Calculated properties

Crystal; Symmetry; Case; Theory; Remark; Result
bare Ru(0001); -; "reaction OctSH → C8H17S* + H* (by C-H scission; OctSH = 1-octanethiol), 1.57 nm² cell"; RPBE//r²SCAN+rVV10; not checked against measurements; annealed-surface reaction energy, separated reactants to adsorbed products 0.09 eV
LiBi; P4/mmm; r2SCAN structure; PBEsol + Boltzmann transport with a constant mean free path; "the same calculation in r2SCAN missed its lab check; so anisotropic that a polycrystal's value can lie far from the mean"; "effective carrier density derived from the magnitude of the averaged Hall coefficient at 295 K 8.01 ×10²² cm⁻³; Hall mobility μ_H at 295 K per nanometer of mean free path 0.762 cm²/Vs"
one oxygen atom incorporated on the titanium sublattice of Ti5Si3 at 1.1 Å below the Si/Ti-terminated (0001) face; -; relaxed O position: off-site; RPBE on rescaled rev-vdW-DF2 geometries; "the same calculation in rev-vdW-DF2 missed its lab check on pure metals; a whole plane shifted sideways, so it may depend on the slab's size; metastable, as the impurity lies over 1 eV lower away from the site"; "substitutional formation energy E_f (μ_O from gaseous H2O minus H2, μ_Ti from bulk solid Ti) 1.75 eV; segregation energy relative to the equivalent site 3.8 Å below the surface (negative if this site is favored) -1.24 eV"
tetragonal Pd5CdAs; P4/mmm; r²SCAN geometry; LAK + Boltzmann transport with a constant mean free path; "the same calculation in r2SCAN missed its lab check; a component's sign depends on the scattering that is assumed"; "low-field Hall coefficient R_0 for H ∥ a at T = 295 K 3.47 ×10⁻¹⁰ m³/C; low-field ordinary R_H (295 K, H ∥ c) 0.433 ×10⁻¹⁰ m³/C; orientation-averaged normal Hall coefficient at 295 K (low field, negative for n-type conduction) 2.46 ×10⁻¹⁰ m³/C"
unsupported ultrathin film of rutile-phase GeO2 (P42/mnm) consisting of 6 cation planes parallel to (101); -; ε_xx = ε_yy = +2%, clean slab; r²SCAN+rVV10; this method missed its lab check; "Δd_1,2/d_bulk (cation layers counted from the surface, average of both surfaces) -0.5 %; Δd_2,3/d_bulk (cation layers counted from the surface, average of both surfaces) 0.1 %; Δd_3,4/d_bulk (cation layers counted from the surface, average of both surfaces) 0.5 %"
bare (111)-oriented copper surface; -; "surface Cu atom (bonded to 9 Cu, and to Cl of the adsorbate; level with the adsorbate-free surface's top heavy atom; one of 3 alike) beside reacted SiHCl3 (split into Cl2HSi (on Cu) and Cl (on Cu)), surface coverage 1.14 nm⁻²"; RPBE ΔSCF on r²SCAN+rVV10 geometries; "its lab check passed, but had no case like this; other products may be lower"; "Cu 2p3/2 BE (vs. E_F, one-point calibration to experiment) 932.57 eV; Cu 2p3/2 binding energy shift relative to the substrate peak -0.24 eV"
a-C:H with a hydrogen content of 36 at.% (simulation cell C96H54); -; reaction C=C + H2O → C(OH)-CH of one molecule with one C=C bond, at one 1.35 Å bond picked for a low transition state, with the attacked C bonded to 3 C, and the double bond's other C to 3 C at angles of 109° and 115° to the bond, at the transition state; r²SCAN+rVV10; the glass is a bond-switching model; "QTAIM charge of the attacked C center -0.06 e; Bader charge of the double bond's other C -0.05 e; AIM charge on the oxygen atom from the reactant molecule -1.23 e; Bader charge on the transferred H atom 0.22 e"
amorphous SiO2 surface with an OH density of 4.1 nm⁻²; -; "reaction [C6H4N3]* + Hf(NMe2)4 → NMe2* + [C6H4N3]Hf(NMe2)3 (Hf(NMe2)4 = tetrakis(dimethylamido)hafnium) at a full inhibitor layer of benzotriazole (bound by benzotriazole + OH* → C6H4N3* + H2O; 2.1 per nm²), less one molecule per cell,, 1.45 nm² of surface per supercell"; optB88-vdW//r²SCAN+rVV10; "not checked against measurements; one patch of a glass that a learned potential made; the reference layer relaxed to a lower form; the slab has a lower form"; "reaction energy with the products still adsorbed, referenced to the separated reactants -1.92 eV; ΔE, separated reactants → separated products -0.21 eV"
gaseous NF2Cl; -; name: chlorodifluoroamine; PBE0-D3(BJ)//ωB97X-D3(BJ); -; vertical IE 11.94 eV
RhCl adsorbed on O-precovered Rh(111) with 6.0 O atoms per nm²; -; slab area 1.01 × 10⁻¹⁴ cm² per cell; rev-vdW-DF2; -; "shortest adsorbate-surface Rh-Rh bond length 2.44 angstrom; shortest adsorbate-to-substrate Cl–Rh bond distance 2.43 angstrom; intramolecular Rh–Cl bond length of the adsorbed species 2.31 angstrom"
gas-phase dissociative ionization e⁻ + AsH2(tBu) → AsH2⁺ + tBu + 2 e⁻; -; -; ωB97M-V//ωB97X-D3(BJ); not checked against measurements; minimum energy thermochemically required for the reaction at 0 K 11.69 eV
the reaction CH3CH2CH3* → CH3CHCH3* + H* on Si-terminated C49-TiSi2(021) (axes a < c < b); -; -; r²SCAN+rVV10//rev-vdW-DF2; the same calculation in rev-vdW-DF2 missed its lab check; "activation barrier relative to the adsorbed reactant 1.40 eV; transition-state energy relative to the gas-phase reactant 1.12 eV"
orthorhombic Ti5P3; Pnma; -; rev-vdW-DF2; not checked against measurements; E_f (from solid Ti and black phosphorus) -1.17 eV/atom
zinc-blende Si0.5Ge0.5; F-43m; germanium vacancy paired with a fluorine interstitial defect (V_Ge–F_i), alloy with ordered site occupancy, spin-only moment 2 μ_B at charge state -1, 1 μ_B at charge state -2; r2SCAN; "the spin is unsure; one charge would lose its carrier to a band; this method missed its lab check"; "trap level E_t − E_v (−1/−2) 0.81 eV; trap depth E_c − E_t (−1/−2) -0.04 eV"
the gas-phase reaction Hf(MeCp)Me3 → Hf(MeCp)Me2 + Me; -; -; PBE0-D3(BJ); -; "d(Hf-C) to the leaving ligand in the reactant 2.216 angstrom; total Wiberg-Mayer bond order to the leaving ligand 0.84; relaxed force constant of the bond that breaks 186 N/m; net Bader charge on the leaving group in the reactant -0.58 e; vertical bond dissociation energy, electronic energy only 383 kJ/mol"
amorphous In-Ga-Zn-O (In:Ga:Zn = 2:3:1); -; "Ga atom (bonded to 5 O; 3.41 Å from the defect) at interstitial H (charge -1; as H on metal; nearest metals Ga at 1.8 Å, In at 2.0 Å, Ga at 2.8 Å, Ga at 3.0 Å and Ga at 3.2 Å)"; r2SCAN; "not checked against measurements; a learned potential made the glass; usually not the lowest form at this charge; without the cell's charged background, about 0.2 eV higher per unit of positive charge; with the core hole its sign may differ"; "Ga 1s XPS binding energy shift (initial-state approximation) referenced to the mean of all Ga sites in the defect-free film 0.21 eV; Ga 1s binding energy shift without final-state effects, relative to the same atom in the absence of the defect -0.03 eV"